Simulation summary

Within r²SCAN + T-matrix and Boltzmann transport, Cd at the Ga position (Cd<sub>Ga</sub>) in monoclinic gallium oxide (defect of charge -1 on the octahedral gallium site, ignoring scattering by free electrons and holes, mean over crystal directions) (remark: this method missed its lab check on dopants that give free carriers; the defect's scattering is probably a little low) is found to have a threshold defect concentration (10% decrease in lattice thermal conductivity κ<sub>lat</sub>, 300 K) of 4.1e+19 cm^-3 and a threshold defect concentration (50% decrease in lattice thermal conductivity κ<sub>lat</sub>, 300 K) of 8.7e+20 cm^-3.